Simulation summary

formula  case  functional  remark  result
wurtzite AlN with Ca on 16.7% of the cation sites and Ti on 16.7% of the cation sites  (0001) film at 0% biaxial strain, one quasi-random Al32Ca8Ti8N48 cell  HSE06 on r2SCAN+rVV10 geometries  this method missed its lab check  theoretical energy gap (counting any defect levels) 2.5 eV
amorphous silicon nitride with excess silicon and 13 at.% incorporated H (SiN:H, simulated as Si52N56H16)  reaction Si-Si + NH3 → Si-NH2 + H-Si of one molecule with one Si-Si bond, at one 2.36 Å bond picked as typical, with the attacked Si bonded to 1 H, 2 N and 1 Si, and the leaving Si to 3 N and 1 Si at angles of 104°, 107° and 116° to the bond, with the molecule beside it, before it reacts  r2SCAN+rVV10  the glass is a bond-switching model  Bader charge on Si at the site of attack 2.52 e; Bader charge on the leaving Si atom 2.08 e; Bader charge q of the N from the incoming molecule -1.38 e; q_Bader(transferred H) 0.41 e
(111) face of bare silver  ordered monolayer of the alkyne C10H18 (R-C≡CH → RCC* + ½ H2, R = octyl), grafting density 4.63 molecules/nm², 1 per simulation cell  BEEF-vdW on rev-vdW-DF2 geometries  not checked against measurements  grafting energy per molecule from the vapour onto the ungrafted surface (favourable when negative) -0.16 eV; substrate work function before coating 4.64 eV
breaking of the Ge-Si bond in a cluster model of SiGe, GeH2(SiH3)-SiH3, on reaction with OH⁻ in the aqueous phase  1 additional explicit water molecule(s), etchant 1 mol/L, direct mechanism without adduct  DLPNO-CCSD(T)/CBS//B3LYP-D4 plus ωB97M-V/SMD solvation  this method missed its lab check; with so few waters the separated reactants lie too high, so the etchant seems too reactive  G(reactant complex) − G(separated reactants) at 25 °C 28.1 kJ mol⁻¹; Gibbs free energy change from the isolated reactants to the first transition state, where the germanium–oxygen bond forms and the germanium–silicon bond breaks, at 25 °C 95.7 kJ mol⁻¹; intermediate free energy referenced to the free reactants (bond broken, entering group bonded to the centre, 25 °C) 83.6 kJ mol⁻¹; TS2 free energy referenced to the free reactants (H-transfer step, T = 25 °C) 101.8 kJ mol⁻¹; Gibbs free energy of the product complex relative to the separated reactants at 25 °C 25.5 kJ mol⁻¹